Simulation summary

[PBEsol ΔSCF on r²SCAN+rVV10 geometries] clean (110) surface of RuAl, surface Al atom (bonded to 6 Ru and 3 Al, and to C and W of the adsorbate; 0.1 Å below the adsorbate-free surface's top heavy atom) beside intact adsorbed W(CO)6, adsorbed at an areal density of 1.00/nm² (remark: its lab check passed, but had no case like this; its calibration, in a metal, may not carry over; at best metastable, as a reacted form is lower): Al 2p3/2 binding energy (referenced to the Fermi level, calibrated to one measured line) = 72.24 eV
[ωB97M-V without VV10//ωB97X-D3(BJ)] gaseous IrH2Cl2, name: dichlorodihydridoiridium: molecular dipole moment = 0.19 D
[r²SCAN with half a core hole] amorphous InGaZnO4 with a low mass density of 5.24 g cm⁻³, O atom (neighbours Zn at 1.85 Å (which has 3 O), Ga at 1.90 Å (5 O), Ga at 1.95 Å (4 O); 3.53 Å from the defect) at an O vacancy (charge 0; the missing O was bonded to 1 In, 1 Ga and 1 Zn; nearest metals Ga at 1.5 Å, In at 1.9 Å, Zn at 3.0 Å, Zn at 3.4 Å and Zn at 3.7 Å), broadening width 1 eV, energies corrected to reproduce the experimental peak in ZnO (remark: such values missed their lab check; a learned potential made the glass): photon energy at which the O K-edge absorption cross section first reaches 0.25 Mb = 532.08 eV, centroid energy of the O K-edge absorption spectrum between 528 and 548 eV = 539.08 eV, O K-edge XANES peak energy (peak 1 of 4) = 535.5 eV, energy of the 2nd of 4 maxima in the oxygen K-edge X-ray absorption spectrum = 539.1 eV, oxygen K-edge NEXAFS peak position (3rd peak out of 4) = 544.0 eV, oxygen K-edge absorption peak energy (4th of 4 peaks) = 546.4 eV
[PBEsol] (NH2 + H)/AlN(10-10) at full coverage (one NH2 atop each surface Al, one H atop each surface N), band of the antisymmetric N-H stretch of weakly hydrogen-bonded NH2 bonded to Al (3 modes per cell) at the reacting site after the step N-H* + HfCl4 → N-HfCl3* + HCl, slab model with a cell area of 0.9 nm² (remark: not checked against measurements; the product may have lower forms): infrared intensity I⊥ (per cell, field perpendicular to the surface plane) = 2.1 km/mol
[r²SCAN with spin–orbit coupling] tetragonal AgPt5Si (No. 123), DFT-r2SCAN optimised crystal structure: ρ₀λ product along a (constant mean free path approximation) = 10.4 ×10⁻¹⁶ Ω m², (ρ₀λ)_c, constant mean free path = 14.1 ×10⁻¹⁶ Ω m², ρ·λ (constant-MFP model, with ρ taken as 3/Tr σ) = 11.4 ×10⁻¹⁶ Ω m²
[LDA] Si-doped rocksalt Al0.75Sc0.25N with Si on 12.5% of cation sites and charge-compensating cation vacancies on 4.17%, fully relaxed Al28Sc12Si6N48 supercell, one special quasi-random structure (remark: not checked against measurements): a-axis lattice constant = 4.124 Å
[r2SCAN] Cl at the Σ7 [-111] symmetric tilt boundary with a (321) boundary plane in bcc Mo, solute on the Mo site 1.6 Å away from the interface plane, boundary area of 0.93 nm² per solute atom (remark: this method missed its lab check): segregation energy from substitutional solution in bulk molybdenum (negative when the solute is bound) = -1.70 eV
[LAK ΔSCF on r²SCAN geometries] amorphous In-Ga-Zn oxide (In:Ga:Zn = 1:1:2), O atom (neighbours Ga at 1.88 Å (which has 4 O), Zn at 1.96 Å (3 O), Zn at 2.06 Å (4 O), Zn at 2.17 Å (4 O); 2.98 Å from the defect) at an O vacancy holding one H (charge -1; as H on metal; the missing O was bonded to 1 In, 1 Ga and 2 Zn; nearest metals Zn at 2.0 Å, Ga at 2.0 Å, In at 2.1 Å, Zn at 2.3 Å and Zn at 3.4 Å) (remark: not checked against measurements; a learned potential made the glass; it may ionize in a larger cell; metals trap two of the electrons, and in HSE06 such forms are almost never as stable as charge +1; without the cell's charged background, about 0.2 eV higher per unit of positive charge): core-electron binding energy shift ΔCEBE of O 1s from the O mean in the defect-free film = 0.68 eV
[LAK + Boltzmann transport with a constant mean free path] orthorhombic CaLiSi2 (No. 62), r2SCAN cell and atomic positions, with c > a > b (remark: the same calculation in r2SCAN missed its lab check; so anisotropic that a polycrystal's value can lie far from the mean): ordinary RH at 295 K (H ∥ a, low-field limit, negative if electron-like) = 4.49 ×10⁻¹⁰ m³/C, ordinary low-field Hall coefficient RH for B ∥ b at 295 K (negative for electrons) = 7.59 ×10⁻¹⁰ m³/C, low-field ordinary RH (295 K, H ∥ c) = 4.71 ×10⁻¹⁰ m³/C, ordinary ⟨RH⟩ (295 K, B → 0, orientation average) = 5.60 ×10⁻¹⁰ m³/C
[transition-state theory on r²SCAN+rVV10] amorphous HfO2 with 6.7×10¹⁴ OH/cm², reaction O-H* + Hf(NMe2)4 → O-Hf(NMe2)3* + HNMe2 (Hf(NMe2)4 = tetrakis(dimethylamido)hafnium) at a full inhibitor layer of pyrrole (bound by pyrrole + OH* → C4H4N* + H2O; 3.3 per nm²), supercell area 1.19 nm², p_gas = 10 Pa (remark: not checked against measurements; an unconfirmed saddle; one patch of a glass that a learned potential made; with estimated vibrations): Arrhenius activation energy referenced to the adsorbed state at 250 °C = 0.93 eV, log10 of the pre-exponential factor for the reaction from the adsorbed state in s⁻¹ at 250 °C = 7.7, log10 of the forward rate constant from the adsorbed state (s⁻¹) at 250 °C = -1.2, log10 of the reverse rate constant in s⁻¹ at 250 °C = 10.8, log10 of the reaction probability at 250 °C = -12.0
[ωB97X-D3(BJ)] gaseous GaO(OH)⁻, doublet, anion of: hydroxooxogallium: Hirshfeld charge on Ga = 0.07 e, Hirshfeld net atomic charge of the lone O substituent at the central Ga = -0.68 e, charge on the hydroxy group from Hirshfeld population analysis = -0.39 e, Hirshfeld ρs(Ga) = 0.63, Hirshfeld spin density on the terminal O of the central Ga atom = 0.28, sum of Hirshfeld spin populations on O and H of the hydroxo ligand = 0.09
[TASK on r²SCAN+rVV10 geometries] short-circuited Ru(0001)/Pca2_1-ZrO2(001)/Ru(0001) heterostructure, thickness 8 cation layers, hcp-Ru strained to the film's in-plane lattice, single domain, abrupt interfaces, cubic fluorite as the polarization reference (remark: not checked against measurements; the electrode is strained by up to 5.5%): out-of-plane internal field E_int in the film (positive if parallel to the polarization) = 1.4 MV/cm
[transition-state theory on r²SCAN+rVV10] α-cristobalite SiO2(101) with 4.9 single silanols per nm², reaction O-AlMe(OiPr)* → O-AlMe(OH)* + MeCH=CH2 (alkene elimination; following O-H* + AlMe2(OiPr) → O-AlMe(OiPr)* + CH4; the grafted Al is bonded to one O and one OH of the surface), 1.63 nm² cell (remark: not checked against measurements): log10 of the rate constant in s⁻¹ at 100 °C = -12.0, log10 of the rate constant in s⁻¹ at 200 °C = -6.7, log10 of the rate constant in s⁻¹ at 300 °C = -3.2, log10 of the rate constant in s⁻¹ at 400 °C = -0.8
[HSE06] Si DB with three O nearest neighbours near the Si(001)/SiO2 interface (model #3), 3.6 Å into the amorphous SiO2 from interface 2, total charge 0, reaction: Si• + HF → Si-F + H (remark: one path at one site in one model; the released atom ends up bonded, not free; not checked against measurements): EIS relative to neutral DB + HF(g) = -0.33 eV, E(separated products) − E(separated reactants) = -0.99 eV
[binary-encounter-Bethe (BEB) theory on Hartree-Fock orbitals with an ωB97M-V threshold] gaseous Co(CO)4, name: tetracarbonylcobalt (remark: not checked against measurements; Hartree-Fock's electronic state may differ from DFT's): electron collisional ionisation rate coefficient in a Maxwellian plasma with kT_e = 2 eV = 3.4e-16 m³/s, electron collisional ionisation rate coefficient in a Maxwellian plasma with kT_e = 3 eV = 1.9e-15 m³/s, electron collisional ionisation rate coefficient in a Maxwellian plasma with kT_e = 5 eV = 1.1e-14 m³/s, electron collisional ionisation rate coefficient in a Maxwellian plasma with kT_e = 10 eV = 6.2e-14 m³/s
[HSE06 on r²SCAN geometries] a-InGaZnO (In:Ga:Zn = 3:2:1), O atom (neighbours Ga at 1.85 Å (which has 3 O), Zn at 1.92 Å (4 O), In at 2.13 Å (5 O); 3.26 Å from the defect) at an O vacancy holding two H (charge +1; as H2; the missing O was bonded to 2 In, 1 Ga and 1 Zn; nearest metals Ga at 2.0 Å, Zn at 2.6 Å, In at 2.8 Å, In at 3.1 Å and In at 3.6 Å) (remark: not checked against measurements; a learned potential made the glass; it may ionize in a larger cell; this form is never the stable one in HSE06): ¹⁷O Fermi contact term = -100 MHz, smallest-magnitude principal value of the ¹⁷O hyperfine tensor = -89.0 MHz, ¹⁷O HFC tensor principal value of intermediate magnitude = -89.0 MHz, ¹⁷O hyperfine coupling Azz (largest-magnitude principal value) = -121 MHz